DFT results

amorphous phase of In-Ga-Zn-O with 10:1:1 cation stoichiometry, In atom (with a share of the trapped electrons; neighbours O at 2.17, 2.30, 2.33 and 2.58 Å; nearest metal In at 3.02 Å; 1.56 Å from the defect) at an O vacancy holding one H (charge -1; as H on metal; the missing O was bonded to 2 In and 1 Ga; nearest metals In at 1.6 Å, In at 2.1 Å, Ga at 2.4 Å, Zn at 3.6 Å and In at 3.9 Å); LAK on r2SCAN geometries (remark: such values missed their lab check, which had only other elements; a learned potential made the glass; it may ionize in a larger cell; metals trap two of the electrons, and in HSE06 such forms are almost never as stable as charge +1; the sign means little, as η is near 1); ¹¹⁵In nuclear quadrupole coupling constant (C_Q) -225 MHz; quadrupolar asymmetry parameter ηQ 0.95
InGaZnO4 in the amorphous state, In atom (bonded to 5 O; to 6 O without the defect; 2.66 Å from the defect) at an O vacancy (charge +2; the missing O was bonded to 2 In and 2 Ga; nearest metals In at 2.2 Å, Ga at 2.3 Å, Ga at 2.4 Å, In at 2.7 Å and Ga at 3.3 Å); HSE06 on r2SCAN geometries (remark: such values missed their lab check, which had only other elements; a learned potential made the glass); ¹¹⁵In nuclear quadrupole coupling constant (C_Q) -338 MHz
indium gallium oxide (amorphous, 2 In per 1 Ga), In atom (bonded to 7 O; to 6 O without the defect; 2.60 Å from the defect) at interstitial H (charge -1; as a hydroxyl; nearest metals In at 2.6 Å, In at 2.6 Å, In at 2.6 Å, Ga at 2.8 Å and In at 2.9 Å); DFT (r2SCAN) (remark: such values missed their lab check, which had only other elements; a learned potential made the glass; it may ionize in a larger cell; metals trap two of the electrons, and in HSE06 such forms are almost never as stable as charge +1); ¹¹⁵In nuclear quadrupole coupling constant (C_Q) -149 MHz; quadrupolar asymmetry parameter ηQ 0.45
amorphous In-Zn oxide (In:Zn = 2:1), In atom (bonded to 5 O at 2.05 to 2.28 Å), defect-free, quenched sample 4; LAK on r2SCAN geometries (remark: such values missed their lab check, which had only other elements; a learned potential made the glass); ¹¹⁵In nuclear quadrupole coupling constant (C_Q) 265 MHz
indium gallium oxide (amorphous, 1 In per 2 Ga), In atom (bonded to 5 O; 2.97 Å from the defect) at an O vacancy holding two H (charge +2; as one H on metal and a hydroxyl; the missing O was bonded to 2 In and 1 Ga; nearest metals Ga at 1.9 Å, In at 2.3 Å, In at 2.4 Å, In at 3.4 Å and Ga at 3.5 Å); LAK on r2SCAN geometries (remark: such values missed their lab check, which had only other elements; a learned potential made the glass; includes a lasting rearrangement of the glass); ¹¹⁵In nuclear quadrupole coupling constant (C_Q) 286 MHz
amorphous In2O3, In atom (bonded to 5 O; 3.36 Å from the defect) at an O vacancy holding one H (charge +1; as H on metal; the missing O was bonded to 4 In; nearest metals In at 2.3 Å, In at 2.4 Å, In at 2.5 Å, In at 2.6 Å and In at 3.5 Å); DFT (r2SCAN) (remark: such values missed their lab check, which had only other elements; a learned potential made the glass); ¹¹⁵In nuclear quadrupole coupling constant (C_Q) -266 MHz; quadrupolar asymmetry parameter ηQ 0.58
amorphous In-Ga-Zn oxide (In:Ga:Zn = 1:4:1), In atom (neighbours O at 2.18, 2.20, 2.21, 2.26 and 2.47 Å; H at 1.78 Å; nearest metal Zn at 3.24 Å; 1.78 Å from the defect) at an O vacancy holding two H (charge 0; as two H on metals; the missing O was bonded to 1 In, 1 Ga and 1 Zn; nearest metals Zn at 2.1 Å, Ga at 2.2 Å, In at 2.6 Å, Ga at 2.8 Å and Zn at 3.1 Å); LAK on r2SCAN geometries (remark: such values missed their lab check, which had only other elements; a learned potential made the glass); ¹¹⁵In nuclear quadrupole coupling constant (C_Q) -321 MHz; quadrupolar asymmetry parameter ηQ 0.50
indium zinc oxide (amorphous, 5 In per 1 Zn), In atom (bonded to 5 O at 2.04 to 2.18 Å), defect-free, quenched sample 5; LAK on r2SCAN geometries (remark: such values missed their lab check, which had only other elements; a learned potential made the glass); ¹¹⁵In nuclear quadrupole coupling constant (C_Q) 164 MHz
amorphous In-Ga-Zn oxide (In:Ga:Zn = 3:2:1), In atom (bonded to 6 O; 3.66 Å from the defect) at interstitial H (charge -1; as H on metal; nearest metals In at 1.8 Å, Ga at 2.0 Å, Zn at 2.0 Å, Ga at 2.8 Å and Ga at 3.1 Å); LAK on r2SCAN geometries (remark: such values missed their lab check, which had only other elements; a learned potential made the glass; usually not the lowest form at this charge); ¹¹⁵In nuclear quadrupole coupling constant (C_Q) -136 MHz
amorphous phase of In-Ga-Zn-O with 3:1:1 cation stoichiometry, In atom (with a share of the trapped electrons; neighbours O at 2.08, 2.14 and 2.17 Å; nearest metal In at 2.93 Å; 5.39 Å from the defect) at interstitial H (charge -1; as a hydroxyl; nearest metals Ga at 2.5 Å, In at 2.6 Å, In at 2.6 Å, Ga at 2.6 Å and In at 3.1 Å); HSE06 on r2SCAN geometries (remark: such values missed their lab check, which had only other elements; a learned potential made the glass; metals trap two of the electrons, and in HSE06 such forms are almost never as stable as charge +1); ¹¹⁵In nuclear quadrupole coupling constant (C_Q) -268 MHz; quadrupolar asymmetry parameter ηQ 0.47
amorphous phase of In-Ga-Zn-O with 2:1:2 cation stoichiometry, In atom (bonded to 5 O; 3.30 Å from the defect) at an O vacancy (charge +2; the missing O was bonded to 2 In, 1 Ga and 1 Zn; nearest metals Ga at 2.1 Å, Zn at 2.4 Å, In at 2.4 Å, In at 2.7 Å and Ga at 3.0 Å); DFT (r2SCAN) (remark: such values missed their lab check, which had only other elements; a learned potential made the glass; includes a lasting rearrangement of the glass); ¹¹⁵In nuclear quadrupole coupling constant (C_Q) 162 MHz; quadrupolar asymmetry parameter ηQ 0.58
amorphous phase of In-Ga-Zn-O with 2:3:1 cation stoichiometry, In atom (bonded to 5 O and 1 H; to 6 O without the defect; 2.05 Å from the defect) at an O vacancy with one H 2.5 Å away (charge -1; as H on metal; the missing O was bonded to 2 In, 1 Ga and 1 Zn; the metals nearest to the vacant site are In at 1.6 Å, Ga at 1.7 Å, Zn at 2.3 Å, In at 2.6 Å and In at 3.5 Å); DFT (r2SCAN) (remark: such values missed their lab check, which had only other elements; a learned potential made the glass; metals trap two of the electrons, and in HSE06 such forms are almost never as stable as charge +1); ¹¹⁵In nuclear quadrupole coupling constant (C_Q) -243 MHz; quadrupolar asymmetry parameter ηQ 0.38
amorphous phase of In-Ga-Zn-O with 5:1:3 cation stoichiometry, In atom (bonded to 5 O; 3.95 Å from the defect) at an O vacancy with one H 3.7 Å away (charge +1; as H on metal; the missing O was bonded to 3 In and 1 Zn; the metals nearest to the vacant site are Zn at 1.6 Å, In at 2.1 Å, In at 2.6 Å, Zn at 3.0 Å and In at 3.0 Å); DFT (r2SCAN) (remark: such values missed their lab check, which had only other elements; a learned potential made the glass); ¹¹⁵In nuclear quadrupole coupling constant (C_Q) 218 MHz; quadrupolar asymmetry parameter ηQ 0.83
amorphous phase of In-Ga-Zn-O with 4:1:1 cation stoichiometry, In atom (bonded to 6 O at 2.09 to 2.30 Å), defect-free, quenched sample 5; LAK on r2SCAN geometries (remark: such values missed their lab check, which had only other elements; a learned potential made the glass; the sign means little, as η is near 1); ¹¹⁵In nuclear quadrupole coupling constant (C_Q) 161 MHz
indium gallium oxide (amorphous, 3 In per 1 Ga), In atom (bonded to 6 O; to 7 O without the defect; 2.67 Å from the defect) at an O vacancy (charge +2; the missing O was bonded to 4 In; nearest metals In at 2.5 Å, In at 2.6 Å, In at 2.7 Å, In at 2.8 Å and Ga at 2.9 Å); LAK on r2SCAN geometries (remark: such values missed their lab check, which had only other elements; a learned potential made the glass); ¹¹⁵In nuclear quadrupole coupling constant (C_Q) 183 MHz
amorphous In-Zn oxide (In:Zn = 1:2), In atom (bonded to 6 O at 2.17 to 2.34 Å), defect-free, quenched sample 7; LAK on r2SCAN geometries (remark: such values missed their lab check, which had only other elements; a learned potential made the glass); ¹¹⁵In nuclear quadrupole coupling constant (C_Q) 102 MHz
indium zinc oxide (amorphous, 1 In per 3 Zn), In atom (bonded to 5 O; 2.60 Å from the defect) at interstitial H (charge +1; as a hydroxyl; nearest metals Zn at 2.3 Å, Zn at 2.4 Å, In at 2.6 Å, In at 2.8 Å and In at 2.9 Å); LAK on r2SCAN geometries (remark: such values missed their lab check, which had only other elements; a learned potential made the glass); ¹¹⁵In nuclear quadrupole coupling constant (C_Q) -208 MHz